Computed values

r²SCAN predicts that RuWTa2 [#225] has a mass per unit volume of 16.56 g/cm^3, a cohesive energy (E_coh) of 7.87 eV atom⁻¹ and a DOS at the Fermi level of 0.25 per eV per atom.
r²SCAN gives CrMnF4 [#140] a mass per unit volume of 4.31 g/cm^3, a ΔE vs. competing phases of 35 meV per atom and a cohesive energy (E_coh) of 4.50 eV atom⁻¹.
PBE gives SnBa [#221] a mass per unit volume of 5.55 g/cm^3, a ΔE vs. competing phases of 180 meV per atom, a cohesive energy (E_coh) of 3.06 eV atom⁻¹ and a DOS at the Fermi level of 0.69 per eV per atom.
r²SCAN+rVV10 predicts that Mn3CoTlO8 [#8] has a mass per unit volume of 6.89 g/cm^3, a ΔE vs. competing phases of -33 meV per atom and a cohesive energy (E_coh) of 4.96 eV atom⁻¹.